DFT results

- Cd2Zn4S3Se3 [P3m1], neutral Zn interstitial, 48-atom cell: DFT (PBEsol) calculated gap between filled and empty levels 0.000 eV
- SrBiVO5 [P-1], neutral V vacancy, 32-atom cell: vdW-DF2 calculated gap between filled and empty levels 0.863 eV
- monoclinic AlNbO₄ [C2/m], Fe(Al), 12.5% Fe: DFT (PBEsol) calculated gap between filled and empty levels 0.921 eV
- In₃Ga₂AsSb₄ [C2]: optPBE-vdW calculated gap between filled and empty levels 0.000 eV
- Hg2STe [P-4m2], P substituting for Te, 1 in 8: DFT (PBEsol) calculated gap between filled and empty levels 0.000 eV
- TiBr₂ [C2/m], neutral v(Br) (site 2 of 2), 36-atom cell: GAM calculated gap between filled and empty levels 0.139 eV
- galena (PbS) [Fm-3m], Re substituting for Pb, 1 in 16: r2SCAN-L calculated gap between filled and empty levels 0.000 eV
- In₇N₂PAs₄ [Imm2], Sn(In) (site 1 of 7), 14.3% Sn: hybrid DFT (HSE06) calculated gap between filled and empty levels 0.000 eV
- BeZnGe2As4 [I-42m], Se substituting for As, 1 in 16: DFT (r2SCAN) calculated gap between filled and empty levels 0.000 eV
- VTaO₄ [I4₁md], neutral Va(Ta), 36-atom cell: LC-ωPBE calculated gap between filled and empty levels 7.585 eV, net spin moment of the cell 7 μB, largest spin moment on one atom 1.646 μB
- Na₂Li₂IrO₄ [C2/m]: hybrid DFT (HSE06) (remark: doubtful: the run may have ended in a false, metastable or unconverged electronic or spin state) calculated gap between filled and empty levels 0.126 eV
- MgGeP₂ [P4̄m2], Se(P), 1 in 16: DFT (LDA) calculated gap between filled and empty levels 0.000 eV
- Ge₂Si₅ [I4̄m2], neutral v(Ge) (site 1 of 2), 70-atom cell: DFT (PBEsol) calculated gap between filled and empty levels 0.000 eV
- SrAuAs [P63/mmc]: hybrid DFT (HSE06) calculated gap between filled and empty levels 0.038 eV
- GaAlSeS [P3̄m1], neutral v(Ga), 32-atom cell: HSE06+D3(BJ) calculated gap between filled and empty levels 0.000 eV
- NiSe₂O₅ [C2/c], Fe(Ni), 1 in 4: hybrid DFT (HSE06) calculated gap between filled and empty levels 3.005 eV, net spin moment of the cell 2 μB, largest spin moment on one atom 3.621 μB
- beta-MoSi2 [P6222], Hf substituting for Mo, 1 in 9: hybrid DFT (HSE06) calculated gap between filled and empty levels 0.062 eV
- Ag₂HgSnS₂Se₂ [Fmm2]: BEEF-vdW calculated gap between filled and empty levels 0.000 eV
- K₂UF₆ [P6̄2m]: AM05+U calculated gap between filled and empty levels 3.544 eV
- In₇GaAs₇Sb [Cm]: r2SCAN+D3(BJ)-ATM calculated gap between filled and empty levels 0.062 eV
- In₄Al₂P₅As [Pmm2], Ti(Al) (site 1 of 2), 1 in 4: HSEsol calculated gap between filled and empty levels 0.919 eV, largest spin moment on one atom 0.854 μB
- Engel's salt (KMgH₉C₂O₁₀), neutral Oᵢ, 46-atom cell: hybrid DFT (HSE06) calculated gap between filled and empty levels 3.828 eV, net spin moment of the cell 2 μB, largest spin moment on one atom 1.672 μB
- Pb₃SSeTe [Imm2], In(Pb) (site 3 of 3), 16.7% In: hybrid DFT (HSE06) calculated gap between filled and empty levels 0.000 eV
- BaReF₆ [R3̄m], Mn(Re), 1 in 8: hybrid DFT (HSE06) calculated gap between filled and empty levels 2.161 eV, net spin moment of the cell 24 μB, largest spin moment on one atom 2.682 μB
- CsZn₄P₂As [P4/mmm], Al(Zn), 1 in 16: DFT (PBEsol) calculated gap between filled and empty levels 0.000 eV
- ZnBi₂F₁₂, O(F) (site 2 of 6) in a sheet, 2.78% O: DFT (PBEsol) calculated gap between filled and empty levels 0.750 eV
- BaPbI, neutral v(I) in a sheet, 24-atom cell: SOGGA calculated gap between filled and empty levels 0.000 eV
- stannite-type Cu₂CdSnS₄, Se(Cd), 1 in 4: DFT (PBEsol) calculated gap between filled and empty levels 0.178 eV
- La3AgO6 [P2/m]: r2SCANh calculated gap between filled and empty levels 2.246 eV
- Cd2Zn4S3Te3 [P3m1], Hg substituting for Cd (next to 3 S and 1 Te), 1 in 8: r2SCAN-L calculated gap between filled and empty levels 0.171 eV
- SrAgO2 [C2/m], Pt substituting for Ag (10-fold site), 1 in 6: DD-RSH-CAM calculated gap between filled and empty levels 1.190 eV, net spin moment of the cell 1 μB, largest spin moment on one atom 0.574 μB
- cubic Gd₂O₃, Ru(Gd) (site 1 of 2), 1 in 16: hybrid DFT (HSE06) calculated gap between filled and empty levels 2.474 eV, net spin moment of the cell 106 μB, largest spin moment on one atom 6.926 μB